| Compound | Symmetry | System | experiment | Method | Remark | Result |
|---|---|---|---|---|---|---|
| MnGe4S5 | I4 | - | - | PBEsol | not the ground state | lowest optical phonon at the zone centre (negative if imaginary) 56.78 cm⁻¹ |
| MoTiBa2O6 | Fm-3m | - | - | PBEsol+DMFT | - | largest lasting moment of a d shell in the paramagnet 1.364 μB; largest instantaneous moment of a d shell 2.002 μB; mass enhancement of the quasiparticles 2.548 |
| Hg4SSe3 | P3m1 | - | - | PBEsol | - | formation energy -0.2 eV/atom |
| ScInTa2O8 | P2 | - | - | SevenNet-l3i5 (machine-learned potential) | - | volume 12 Å³/atom |
| Cu4PdCa5 | P4/mmm | on the lattice of Ca5PdAg4 | - | r²SCAN | - | mean distance to the nearest neighbour 3.149 Å; mean distance from the Cu site to its first shell of neighbours 3.302 Å |
| Zn2Si2P3Sb | C2 | - | - | M05 | - | calculated band gap 2.4 eV |
| Zr3PO | R-3 | - | - | MS0 | - | formation energy -1.6 eV/atom |
| ZnCa4O5 | I4 | - | - | LDA | doubtful: it includes the strain energy of another functional's geometry | formation energy -3.2 eV/atom |
| Sc4CaSrO8 | Amm2 | - | - | r²SCAN | - | electron effective mass 0.82 m_e |
| IrCo5 | P4/mmm | - | - | SCAN | doubtful: it includes the strain energy of another functional's geometry | formation energy 0.0 eV/atom |
| Ag4Zn2SnSiO8 | P1 | -0.8% biaxial strain in the (100) plane | - | HSE06 | - | calculated band gap 1.7 eV |
| anatase-type ZrO2 | I41/amd | - | ZrO2 (monoclinic, P21/c): formation enthalpy = -1080 kJ/mol (298 K) | SevenNet-l3i5 (machine-learned potential) | - | formation energy -3.3 eV/atom |
| Nb2CdO6 | C2/m | -2.4% biaxial strain in the (001) plane | - | r²SCAN | - | longest distance from Cd to its first shell of neighbours 2.355 Å; strain normal to the (001) plane 2.603 % |
| SnRb2H5F | I4mm | +2.25% uniaxial strain along [100] | - | r²SCAN | - | median energy of the optical transitions 8.045 eV; energy relative to the unstrained cell 0.440 meV/atom; uniaxial stress, positive in tension 0.457 GPa |
| NbRu2Fe | P4/mmm | - | - | MS1 | - | density of states within about 0.2 eV of the Fermi level 0.623 states/eV per atom; mean Fermi velocity 3.522 10⁵ m/s; spin polarisation near the Fermi level -51.02 %; largest spin moment on one atom 3.296 μB |
| In2Ga2BAs5 | Cm | +1% uniaxial strain along [100] | - | HSE06 | - | calculated band gap 0.8 eV |